Calculated properties

crystal & symmetry & experiment & method & result \\
\hline
Rb$_2$Ag$_2$SiS$_4$ & Fddd & - & r2SCAN+rVV10 & mass per unit volume 3.93 g cm⁻³; energy above the convex hull of competing phases -1 meV atom⁻¹; cohesive energy per atom 3.71 eV per atom \\
KAsO$_3$ & Pbcn & - & r2SCAN meta-GGA & mass per unit volume 3.36 g cm⁻³; energy above the convex hull of competing phases -24 meV atom⁻¹; cohesive energy per atom 4.12 eV per atom \\
YAu & Cmcm & - & r2SCAN meta-GGA & mass per unit volume 9.98 g cm⁻³; energy above the convex hull of competing phases -92 meV atom⁻¹; cohesive energy per atom 4.73 eV per atom; DOS at the Fermi level 0.71 per eV per atom \\
CsTl$_2$Cl$_6$ & F$\bar{4}$3m & - & r2SCAN meta-GGA & mass per unit volume 4.67 g cm⁻³; energy above the convex hull of competing phases 157 meV atom⁻¹; cohesive energy per atom 2.53 eV per atom; DOS at the Fermi level 0.75 per eV per atom \\
PdRhTe$_2$ & P$\bar{3}$m1 & - & r2SCAN+rVV10 & mass per unit volume 9.33 g cm⁻³; energy above the convex hull of competing phases 51 meV atom⁻¹; cohesive energy per atom 4.19 eV per atom; DOS at the Fermi level 0.53 per eV per atom \\
GdAu$_2$ & Fddd & - & r2SCAN meta-GGA & mass per unit volume 13.91 g cm⁻³; cohesive energy per atom 4.37 eV per atom; DOS at the Fermi level 0.537 per eV per atom \\
La$_3$Al & Pm$\bar{3}$m & density 5.576 g/cm³ (cubic, X-ray density) & r2SCAN meta-GGA & mass per unit volume 5.95 g cm⁻³; energy above the convex hull of competing phases 39 meV atom⁻¹; cohesive energy per atom 4.07 eV per atom; DOS at the Fermi level 1.45 per eV per atom \\
RbHgP & P63/mmc & - & HSEsol & mass per unit volume 6.06 g cm⁻³; energy above the convex hull of competing phases 16 meV atom⁻¹ \\
NiSeO$_4$ & Cmcm & density 4.808 g/cm³ (NiSO4 type, 298 K, X-ray density, X-ray powder diffraction) & r2SCAN+U & mass per unit volume 4.77 g cm⁻³; energy above the convex hull of competing phases -94 meV atom⁻¹ \\
LiBaAs & P-6m2 & - & r2SCAN+rVV10 & mass per unit volume 4.53 g cm⁻³; energy above the convex hull of competing phases 44 meV atom⁻¹; cohesive energy per atom 3.45 eV per atom \\
Tl2Cu2HfSe4 & P42/mcm & - & r2SCAN+rVV10 & mass per unit volume 7.66 g cm⁻³; energy above the convex hull of competing phases 52 meV atom⁻¹; cohesive energy per atom 4.10 eV per atom \\
Ni$_2$Ta$_9$S$_6$ & P$\bar{6}$2m & - & r2SCAN+rVV10 & mass per unit volume 10.78 g cm⁻³; energy above the convex hull of competing phases -18 meV atom⁻¹; cohesive energy per atom 6.93 eV per atom; DOS at the Fermi level 0.33 per eV per atom \\
PbS & Pnma & PbS (Fm-3m): cohesive energy 574.2 kJ/mol (298.15 K, atomisation enthalpy at 298 K); PbS (galena, Fm-3m): density 7.4 g/cm³ & r2SCAN+rVV10 & mass per unit volume 7.58 g cm⁻³; energy above the convex hull of competing phases 14 meV atom⁻¹; cohesive energy per atom 3.75 eV per atom \\
LiMgGaH6 & P2/c & - & r2SCAN meta-GGA & mass per unit volume 1.95 g cm⁻³; cohesive energy per atom 2.38 eV per atom \\
NaCu2NbS4 & Ama2 & - & r2SCAN+rVV10 & mass per unit volume 3.44 g cm⁻³; energy above the convex hull of competing phases 35 meV atom⁻¹; cohesive energy per atom 4.42 eV per atom \\
Ba$_2$NiH$_6$ & Cmce & - & r2SCAN meta-GGA & mass per unit volume 4.58 g cm⁻³; cohesive energy per atom 3.04 eV per atom \\
PbBiO$_2$Br & Cmcm & - & r2SCAN+rVV10 & mass per unit volume 8.62 g cm⁻³; energy above the convex hull of competing phases -73 meV atom⁻¹; cohesive energy per atom 3.95 eV per atom \\
KCuCdSe$_2$ & I$\bar{4}$m2 & - & r2SCAN meta-GGA & mass per unit volume 5.02 g cm⁻³; energy above the convex hull of competing phases 57 meV atom⁻¹; cohesive energy per atom 2.94 eV per atom \\
Sr(OH)$_2$·H$_2$O & Pc & - & r2SCAN+rVV10 & mass per unit volume 3.10 g cm⁻³; energy above the convex hull of competing phases 29 meV atom⁻¹; cohesive energy per atom 4.13 eV per atom \\
CoF3 & C2221 & CoF3 (phase not stated): density 3.88 g/cm³ (hexagonal crystals) & r2SCAN+U & mass per unit volume 4.29 g cm⁻³; energy above the convex hull of competing phases 19 meV atom⁻¹ \\
RbKSmNbO$_5$ & P4/nmm & - & r2SCAN meta-GGA & mass per unit volume 4.94 g cm⁻³; energy above the convex hull of competing phases 15 meV atom⁻¹ \\
BaCoO2 & P3121 & - & GGA-PBE & mass per unit volume 5.69 g cm⁻³; energy above the convex hull of competing phases 104 meV atom⁻¹; cohesive energy per atom 4.97 eV per atom \\
Cd$_2$Mn$_3$O$_8$ & R$\bar{3}$m & - & GGA-PBEsol & mass per unit volume 5.89 g cm⁻³ \\
KHg2(SO3)Cl3 & Cmc21 & - & r2SCAN+rVV10 & mass per unit volume 4.93 g cm⁻³; energy above the convex hull of competing phases 55 meV atom⁻¹; cohesive energy per atom 3.07 eV per atom \\